BaMgRu2Ge2 (P4mm) / DFT (r2SCAN) / bulk modulus K: 58 GPa